DFT results

Cu interstitial in a-Al$_3$O$_3$N, charge q = +1, average of all cells by DFT-r2SCAN (remark: a learned potential made the glass) → Bader charge of Cu at the migration saddle point 0.52 e, M$_{tot}$ (migration transition state) 0 μB, shortest interatomic distance to Cu at the migration transition state 1.85 Å, host strain energy at the saddle point of the hop 1.73 eV
HBr adsorbed on Cl-terminated Si(111), with one Cl on each top Si atom, molecular adsorption, coverage 0.87 nm⁻² by HSE06-D3//r²SCAN+rVV10 (remark: not checked against measurements) → adsorbate binding energy E$_b$ (more negative = stronger binding) -0.18 eV
symmetric tilt grain boundary (112)[1-10] of C11b-type MoSi$_2$ by LAK + Landauer transport (remark: the same calculation in r2SCAN missed its lab check on pure metals' clean boundaries; sensitive to the cell, as the crystal has few channels) → resistance–area product (RA) 16.3 fΩ m², mean electron reflection probability 65.5 %, Landauer–Büttiker conductance per unit area 0.04015 ×10¹⁵ S/m²
sinoite (Si$_2$N$_2$O), N vacancy (VN), charge -2, spin 1/2, about C1 symmetry, nucleus: N with 3 Si at 1.70 to 1.80 Å, 3.88 Å from the atom with the most spin by DFT-HSE06 → ¹⁴N A-tensor eigenvalue of smallest magnitude 25.7 MHz, nitrogen-14 hyperfine interaction tensor eigenvalue with the middle absolute value 25.9 MHz, largest-magnitude principal value of the ¹⁴N hyperfine tensor 30.4 MHz, core contribution to A$_{iso}$(¹⁴N) -0.91 MHz
bare m-HfO$_2$(-111) surface, ligand transfer O* + PCl3 → O-PCl2* + Cl*, which hands Cl to a top Hf atom (originally bonded to 6 O), A = 1.31 nm² per surface cell by r²SCAN+rVV10 → zero-point correction to the activation barrier from the adsorbed state -0.01 eV, zero-point vibrational energy correction to the TS energy, with separated reactants as the zero of energy 0.01 eV, ZPE correction to the adsorption energy before reaction 0.02 eV
the aqueous equilibrium [Al(H2O)6]³⁺ + C3H6NO2⁻ ⇌ [Al(C3H7NO2)(OH)(H2O)4]²⁺ + H2O, ligand, in any protonation state: L-alaninate by r²SCAN-D4/SMD//B3LYP-D4 with no outer waters (remark: the same calculation in ωB97M-V/SMD missed its lab check; the method's mean absolute error on like measurements is 8.8 log units) → log₁₀ K$_{bind}$ (25 °C) 20.3
a-GaZnO (Ga:Zn = 1:5), O vacancy (charge +1; the missing O was bonded to 4 Zn; nearest metals Zn at 1.8 Å, Zn at 2.3 Å, Zn at 2.5 Å, Zn at 2.7 Å and Zn at 3.1 Å) by DFT-r2SCAN (remark: not checked against measurements; a learned potential made the glass; it may ionize in a larger cell; this form is never the stable one in HSE06) → overall ESR hyperfine broadening from In, Ga and H nuclei (standard deviation σ) 4.5 mT, second-moment width √M$_2$ of the full In, Ga and H ESR hyperfine envelope omitting the nucleus with the largest share of M$_2$ 2.5 mT, spin-density participation ratio normalised to a cell of about 150 atoms 0.056
gas-phase dissociation BF3(SMe2)⁺ (in loosely held pieces) → BF2(SMe2) + F⁺ by ωB97M-V//ωB97X-D3(BJ) (remark: not checked against measurements) → E$_{diss}$ at 0 K 15.88 eV
CH$_3$C(CH$_3$)NCCH$_2$ on Si-terminated CoSi$_2$(111) by RPBE//rev-vdW-DF2 (remark: the same calculation in rev-vdW-DF2 missed its lab check) → formation energy w.r.t. CH$_4$(g) + NH$_3$(g) + H$_2$(g) 6.53 eV
wurtzite-type GaN with lithium substituted on 12.5% and niobium on 12.5% of the cation sites, zero stress, single Ga$_{36}$Li$_6$Nb$_6$N$_{48}$ SQS, monodomain state by r²SCAN+rVV10 (remark: not checked against measurements; the gap is narrow, which makes responses unsure) → elastic modulus C11 278 GPa, elastic modulus C12 127 GPa, elastic modulus C13 89 GPa, elastic modulus C33 235 GPa, elastic modulus C44 79 GPa
CH$_3$OH* → CH$_3$* + OH* on Ru(10-15) by rev-vdW-DF2 (remark: not checked against measurements) → ΔE of reaction with adsorbates at infinite separation -1.35 eV
gas-phase dissociation WCp2H2 → WCp2H + H by ωB97M-V//ωB97X-D3(BJ) (remark: not checked against measurements) → dissociation energy at 0 K 3.07 eV
a-InZnO (In:Zn = 5:1), O atom (neighbours In at 2.14 Å (which has 5 O), In at 2.23 Å (6 O), In at 2.27 Å (6 O), In at 2.34 Å (4 O); 4.75 Å from the defect) at an O vacancy holding one H (charge 0; as H on metal; the missing O was bonded to 3 In and 1 Zn; nearest metals Zn at 2.1 Å, In at 2.1 Å, In at 2.2 Å, In at 2.4 Å and In at 3.4 Å) by DFT-r2SCAN (remark: a learned potential made the glass; it may ionize in a larger cell; this form is never the stable one in HSE06) → s-orbital spin population in the atom's PAW sphere 0.006 electrons, p contribution to the atom's net spin in its projector augmented-wave (PAW) sphere 0.049 electrons
reaction MoCp(CO)2(NO)* + H* → Mo(CO)2(NO)* + CpH* on Mo(321) by r²SCAN+rVV10//rev-vdW-DF2 (remark: the same calculation in rev-vdW-DF2 missed its lab check; only an estimate, as no saddle converged; further bonds break past the saddle) → E$_{TS}$ − E$_{IS}$, with the reactants adsorbed separately as the initial state 1.37 eV
non-crystalline In–Ga–Zn oxide with [In]:[Ga]:[Zn] = 4:2:3, In atom (bonded to 5 O; 2.58 Å from the defect) at interstitial H (charge +1; as a hydroxyl; nearest metals In at 2.6 Å, In at 2.6 Å, In at 2.7 Å, Ga at 2.8 Å and In at 3.0 Å) by HSE06 on r²SCAN geometries (remark: such values missed their lab check, which had only other elements; a learned potential made the glass) → C_Q (e²qQ/h) of ¹¹⁵In 243 MHz
reactant complex of the gas-phase reaction Al(CH3CH(CH3)O)(CH3)2 + HOSiH2OSiH2OH → Al(OSiH2OSiH2OH)(CH3)2 + CH3CH(CH3)OH, singlet; second reactant: a molecular model of a pair of neighbouring silanols; surface modeled: silica by ωB97X-D3(BJ) → entropy difference ΔS vs. free reactants (298 K, 1 bar) -221.8 J/(mol K), length of the additional Al-O bond between the two reactants 1.98 Å, Mayer bond index of the additional Al–O bond joining the two reactants 0.48, total Hirshfeld charge of the reactant 1 fragment -0.12 e
polar orthorhombic (Pca21) ZrO$_2$ with Y on 12.5% of the cation sites and compensating vacancies on 3.12% of the O sites, (111) film, ε$_{xx}$ = ε$_{yy}$ = 0%, single SQS cell (Zr$_{28}$Y$_4$O$_{62}$) by DFT-r2SCAN (remark: not checked against measurements; a more distorted form of the stress-free polar phase is lower) → a-axis lattice parameter 5.294 Å, b-axis lattice constant 5.118 Å, lattice parameter c 5.173 Å
amorphous Si3N4 with 4.3 NH2 and 4.3 NH per nm², reaction [C5H9O2]* + MoO2Cl2 → Cl* + [C5H9O2]MoO2Cl at a full inhibitor layer of pivalic acid (bound by tBuCOOH + NH2* → C5H9O2* + NH3; 3.4 per nm²), less one molecule per cell,, 1.16 nm² cell by rev-vdW-DF2//r²SCAN+rVV10 (remark: not checked against measurements; from a constrained structure, not a true saddle; its edge-sharing tetrahedra may be unusually reactive; one patch of a glass that a learned potential made; the slab has a lower form) → transition-state energy relative to the separated reactants 0.48 eV, reaction barrier from the adsorbed state 1.30 eV
a-InGaZnO$_4$ (low density, 5.53 g/cc), In atom (bonded to 5 O; 2.66 Å from the defect) at interstitial H (charge +1; as a hydroxyl; nearest metals Ga at 2.5 Å, In at 2.7 Å, In at 2.7 Å, In at 2.8 Å and Zn at 3.1 Å) by DFT-r2SCAN (remark: such values missed their lab check, which had only other elements; a learned potential made the glass) → C_Q (e²qQ/h) of ¹¹⁵In 98 MHz, asymmetry η$_Q$ of the quadrupole coupling tensor 0.82
rock-salt GaN co-doped with 8.33 at.% Mg and 8.33 at.% Hf (cation basis), fully relaxed Ga$_{40}$Mg$_4$Hf$_4$N$_{48}$ supercell, one special quasi-random structure by HSE06 on r²SCAN+rVV10 geometries (remark: not checked against measurements) → highest occupied level relative to that of the wurtzite phase, aligned at the anions 0.13 eV, conduction band minimum relative to that of the wurtzite phase, anion-aligned -0.54 eV
bare, unpassivated (110) RuAl, O atom (bonded to C, and to Ru of the surface; one of 2 alike) of intact adsorbed CO2, adsorbed at a surface density of 1.00 × 10¹⁴ per cm² by r²SCAN ΔSCF on r²SCAN+rVV10 geometries (remark: its lab check passed, but had no case like this) → O 1s core-level binding energy (CLBE, Fermi-level reference, aligned to one measured peak) 530.71 eV
oxygen vacancy in amorphous indium–gallium–zinc oxide (In:Ga:Zn atomic ratio 5:1:3), simulation cell of 168 atoms, sample ID 4 by r²SCAN + transition-state theory (remark: a learned potential made the glass; not checked against measurements; corrected for the glass's own relaxation) → effective activation energy of defect diffusion, charge state +2, 100 to 400 °C 1.71 eV, log10 of the Arrhenius prefactor of the diffusivity in cm²/s for charge +2 between 100 and 400 °C -1.2
gas-phase dissociation Ta(OMe)4 → Ta(OMe)3 + OCH3 by ωB97M-V//ωB97X-D3(BJ) (remark: not checked against measurements) → dissociation energy at 0 K 3.72 eV
the gas-phase abstraction SiH2I2 + SiH3 → SiH2I + SiH3I by ωB97X-D3(BJ) → entropy change from separated reactants to the transition state on the doublet potential energy surface at 298 K and 1 bar -149.5 J/(mol K), zero-point vibrational energy contribution to the enthalpy of activation from separated reactants along the doublet path 8.3 kJ mol⁻¹